At the PET-MAD-S 1.6 (machine-learned potential) level, AlGa5InSb7 in R3m, #160 shows a lowest zone-center optical phonon frequency (negative if imaginary) of 23.55 1/cm.